Calculated properties

| Crystal | System | Theory | Remark | Result |
|---|---|---|---|---|
| gas-phase reaction SbH2(OMe) → SbH + MeOH | - | CCSD(T)//PBE0-D3(BJ) | not checked against measurements; the products need a change of spin | ΔH‡ (298 K), one step 190.9 kJ mol⁻¹ |
| amorphous oxide with a metal composition of In:Ga:Zn = 3:1:2 | O atom (bonded to 2 In and 1 Ga at 1.80 to 2.19 Å), no defects, quench #3 | LAK on r²SCAN geometries | such values missed their lab check; a learned potential made the glass; the sign means little, as η is near 1 | ¹⁷O quadrupole coupling constant (C_Q) 4.84 MHz |
| amorphous oxide with a metal composition of In:Ga:Zn = 2:1:1 | O atom (bonded to 2 In and 1 Ga; 2.38 Å from the defect) at an O vacancy (charge +2; the missing O was bonded to 3 In and 1 Zn; nearest metals Zn at 2.1 Å, In at 2.2 Å, In at 2.8 Å, In at 2.9 Å and Ga at 3.1 Å) | r²SCAN | such values missed their lab check; a learned potential made the glass; includes a lasting rearrangement of the glass | ¹⁷O quadrupole coupling constant (C_Q) 5.07 MHz; quadrupolar asymmetry parameter η<sub>Q</sub> 0.61 |
| bromine transfer from adsorbed SiBrCl to the Si-terminated (10-11) surface of hexagonal MoSi<sub>2</sub> to form adsorbed SiCl | - | rev-vdW-DF2 | the surface itself rearranges | transition-state Si–Br bond length for the bond being broken 3.02 Å; magnitude of the TS imaginary frequency with the slab atoms held fixed 64 cm^-1; q<sub>ads</sub>(TS), net Bader charge -0.49 e; ΔZPE‡ (forward) -0.01 eV |
| gaseous MoCl5(OMe2) | name: pentachloro(dimethyl ether)molybdenum | ωB97M-V//ωB97X-D3(BJ) | not checked against measurements; far from the other functionals | IP_vert 9.10 eV; adiabatic IP 8.93 eV; adiabatic electron affinity (EA_a) 4.15 eV; anion VDE 4.31 eV |
| polar orthorhombic (Pca21) Hf0.5Zr0.5O2 with Si on 3.12% of the cation sites and uncompensated vacancies on 1.56% of the O sites | stress-free, one quasi-random Zr16Hf15SiO63 cell, uniform polarization reversal with the polar and spacer layers swapping roles | GGA-PBEsol | not checked against measurements | polarization switching barrier 99.9 meV per formula unit; energy of the switched state relative to the initial state, with the dopant sites unchanged 7.7 meV per formula unit; half the switched polarization along c 51.2 μC cm⁻² |
| bare α-Al2O3(0001) | ordered monolayer of the phosphonic acid C12H27O3P (R-PO(OH)2 → RPO3H* + H*, R = dodecyl, H* on a surface anion), 3.41 molecules per nm², 2 per cell | optB88-vdW on rev-vdW-DF2 geometries | not checked against measurements; protons moved, so the layer isn't quite the equation's product; includes a rearrangement of the surface | reaction energy per molecule relative to the uncoated surface and gas-phase molecules (negative = favorable) -5.09 eV |
| non-crystalline InGaZnO<sub>4</sub> | Zn atom (bonded to 5 O; to 6 O without the defect; 2.57 Å from the defect) at an O vacancy holding two H (charge +2; as one H on metal and a hydroxyl; the missing O was bonded to 1 In, 1 Ga and 1 Zn; nearest metals Ga at 1.8 Å, In at 2.4 Å, Zn at 2.5 Å, Zn at 3.0 Å and Ga at 3.6 Å) | r²SCAN | not checked against measurements; a learned potential made the glass; without the cell's charged background, about 0.2 eV higher per unit of positive charge; with the core hole its sign may differ | initial-state Zn 1s core-level binding energy shift relative to the Zn average in the defect-free film 0.13 eV; initial-state ΔBE(Zn 1s) vs. the same atom without the defect 0.25 eV |
| MgO | Ga<sub>Mg</sub>, charge +1, defect conc. 1E20 cm-3, w/o free-carrier scattering | PBEsol (partly with r²SCAN force constants) + T-matrix and Boltzmann transport | the same calculation in r2SCAN missed its lab check on dopants that give free carriers; the defect's scattering is probably a little low | average defect scattering rate of 2 THz phonons from the force-constant difference alone 0.025 ns⁻¹; average defect scattering rate of 3 THz phonons from the force-constant difference alone 0.12 ns⁻¹; average defect scattering rate of 4 THz phonons from the force-constant difference alone 0.29 ns⁻¹; average defect scattering rate of 6 THz phonons from the force-constant difference alone 3.5 ns⁻¹; average defect scattering rate of 8 THz phonons from the force-constant difference alone 32 ns⁻¹; average defect scattering rate of 12 THz phonons from the force-constant difference alone 74 ns⁻¹ |
| the reaction CCH2CH2CCCH2CHC* + O* → CCH2CH2CCCHCHC* + OH* on Ru(0001) | - | harmonic transition-state theory on rev-vdW-DF2 | this method missed its lab check on barriers | log10 of the forward rate constant in site⁻¹ s⁻¹ at 200 °C and unit coverages -2.4; log10 of the forward rate constant in site⁻¹ s⁻¹ at 300 °C and unit coverages 0.3; log10 of the forward rate constant in site⁻¹ s⁻¹ at 400 °C and unit coverages 2.1; log10 k<sub>b</sub> (s⁻¹ per site, unit coverages) at 300 °C 4.2 |
| Q³ α-cristobalite SiO<sub>2</sub>(101) surface (4.9 SiOH nm⁻²) | band of the Si-O stretch of OH bonded to In and Si (mixed with the motion of the slab's own bonds; one mode per cell) at the reacting site after the step O-H* + InMe3 → O-InMe2* + CH4, supercell cross-section 1.6 nm² | GGA-PBEsol | such values missed their lab check in r2SCAN+rVV10; the product may have lower forms | harmonic vibrational wavenumber ν̃ 844 cm^-1 |
| amorphous In-Ga-Zn oxide (In:Ga:Zn = 1:1:4) | O atom (bonded to 1 In and 3 Zn; 3.12 Å from the defect) at interstitial H (charge -1; as a hydroxyl; nearest metals Zn at 2.2 Å, Zn at 2.7 Å, In at 2.7 Å, Zn at 2.7 Å and Zn at 2.8 Å) | r²SCAN | not checked against measurements; a learned potential made the glass; it may ionize in a larger cell; metals trap two of the electrons, and in HSE06 such forms are almost never as stable as charge +1; without the cell's charged background, about 0.2 eV higher per unit of positive charge; with the core hole its sign may differ | initial-state O 1s core-level binding energy shift relative to the O average in the defect-free film 0.17 eV; initial-state ΔBE(O 1s) vs. the same atom without the defect 0.09 eV |
| amorphous In-Ga oxide (In:Ga = 2:1) | O atom (bonded to 5 In at 2.23 to 2.39 Å), defect-free, quenched sample 2 | r²SCAN | such values missed their lab check; a learned potential made the glass | ¹⁷O quadrupole coupling constant (C_Q) -2.27 MHz; quadrupolar asymmetry parameter η<sub>Q</sub> 0.61 |
| RhH(CO)<sub>4</sub>* dissociation into RhH(CO)<sub>3</sub>* and CO* on Rh(111) | - | harmonic transition-state theory on r²SCAN+rVV10//rev-vdW-DF2 | the same calculation in rev-vdW-DF2 missed its lab check on barriers; the barrier may be far too high, as the path may not begin at the reactant's lowest pose; it probably has a faster way to split; the slab's lower magnetic state isn't used | log10 k<sub>b</sub> (s⁻¹ per site, unit coverages) at 300 °C 0.6; reactive sticking coefficient at 300 °C (log10) 0.0 |
| pristine tungsten (110) substrate | C atom (in C6H6N; bonded to H and 2 C, and to W of the surface; C-C 1.46 to 1.47 Å, C-surface W 2.18 Å; one of 3 alike) of the adsorbed product of the step aniline → NHPh* + H* (aniline dissociates at a bond to H), at a coverage of 0.88/nm² | r²SCAN ΔSCF on r²SCAN+rVV10 geometries | not checked against measurements; the product may have lower forms | C 1s core-electron binding energy shift (ΔCEBE) relative to C attached to H and 2 C in an isolated aniline molecule (adjacent heavy atoms at 1.39 and 1.40 Å), after adding the adsorbate-free slab's work function -1.02 eV; initial-state part of the C 1s shift (relative to C bonded to H and 2 C in gaseous aniline, 1.39 and 1.40 Å from its heavy neighbours, after adding the adsorbate-free surface's work function) 1.73 eV; final-state (screening) part of the C 1s shift (relative to C bonded to H and 2 C in gaseous aniline, 1.39 and 1.40 Å from its heavy neighbours, after adding the adsorbate-free surface's work function) -2.75 eV |
| CF<sub>4</sub>(ads) → CF<sub>3</sub>(ads) + F(ads) on the Ir(211) surface | - | harmonic transition-state theory on rev-vdW-DF2 | this method missed its lab check on barriers; the barrier may be too low, as DFT didn't follow the whole path | log10 k<sub>f</sub>(200 °C) in s⁻¹ -2.9; log10 k<sub>f</sub>(300 °C) in s⁻¹ 0.0; log10 k<sub>f</sub>(400 °C) in s⁻¹ 2.1; log10 k<sub>b</sub> (s⁻¹ per site, unit coverages) at 300 °C -8.4; reactive sticking coefficient at 300 °C (log10) -13.3 |
| clean monoclinic HfO<sub>2</sub>(001) slab | Si atom (in C3H9Si; bonded to 3 C, and to O of the surface) of reacted SiMe3Cl (split into C3H9Si (on O) and Cl (on Hf)), at a coverage of 0.95/nm² | r²SCAN ΔSCF on r²SCAN+rVV10 geometries | its lab check passed, but had no case like this; the surface is metastable, as it has a lower form; other products may be lower | Si 2p3/2 binding energy (referenced to the vacuum level of the adsorbate-free surface, calibrated to one measured line) 106.18 eV |
| otherwise H-covered Si(110) | reaction SnCl2(g) → SnCl2* (addition to dangling bonds; the Sn atom bridges the two sites) at two bonded surface atoms (bare Si and bare Si), 1.25 nm² cell | RPBE//r²SCAN+rVV10 | not checked against measurements; one of the step's bonds has already formed | reactant adsorption energy (negative if bound) -0.31 eV |
| elementary step SiCl<sub>2</sub>F* + * → SiClF* + Cl* on NiSi<sub>2</sub>(111) with Si termination | - | r²SCAN+rVV10//rev-vdW-DF2 | the same calculation in rev-vdW-DF2 missed its lab check | forward activation barrier from the adsorbed reactant 0.93 eV |
| the aqueous equilibrium [Ir(OH)5(H2O)]²⁻ ⇌ [Ir(OH)6]³⁻ + H⁺ | - | r²SCAN-D4/SMD//B3LYP-D4 with 12 explicit outer waters | the same calculation in ωB97M-V/SMD missed its lab check; the method's mean absolute error on like measurements is 2.6 log units | −log₁₀ K<sub>a</sub> (T = 25 °C) 12.4 |
| gaseous Si(CH2SiMe3)Cl3⁺ | doublet, cation of: trichloro(trimethylsilylmethyl)silane | ωB97X-D3(BJ) | - | min. Hirshfeld spin on one Cl atom 0.00; highest Hirshfeld-partitioned spin population at a single Cl center 0.01 |
| aqueous cleavage of the Si-N bond of Si(OH)2-NH in the ring Si(OH)2NH(SiH2NH)2 (a cluster model of silicon nitride) by HF with H3O⁺ | reactants plus 3 explicit H2O, preformed etchant complex conc. 1 M, associative mechanism, alt. to lowest path found | LC-ωPBE-D3(BJ)/SMD//B3LYP-D4 | this method missed its lab check; rough, as a constrained structure stands in for a saddle; ωB97M-V's Si-N barriers are far below those from measured etch rates | overall free-energy barrier ΔG‡ (25 °C, largest climb from the reactants or any earlier minimum) 23.3 kJ mol⁻¹ |
| gas-phase dissociative electron attachment e⁻ + Al(OiPr) → Al⁻ + OiPr | - | r²SCAN-D4//ωB97X-D3(BJ) | not checked against measurements | thermochemical threshold at 0 K 4.29 eV |
| Sc-substituted wurtzite GaN (33.3% cation-site substitution) | (0001)-oriented film at -2% biaxial strain, single Ga<sub>32</sub>Sc<sub>16</sub>N<sub>48</sub> special quasirandom structure | GGA-PBEsol | not checked against measurements | electromechanical coupling coefficient k_t² 3.5 % |